Simulation summary

ZrO$_{2}$($\bar{1}$11) (monoclinic, clean surface), surface Zr atom (bonded to 5 O, and to F of the adsorbate; 0.7 Å below the adsorbate-free surface's top heavy atom) beside the adsorbed product of the step WF5* → WF4* + F* (earlier: WF6 dissociates at its bond to F), adsorption density 0.75 nm⁻² by HSE06 ΔSCF on r2SCAN+rVV10 geometries (remark: its lab check passed, but had no case like this; its calibration, in a metal, may not carry over; the product may have lower forms; less sure for a transition metal in a compound) => binding energy E$_{b}$ of the zirconium 3d5/2 level with respect to the vacuum level of the surface without adsorbates (calibrated to one measured line) 186.77 eV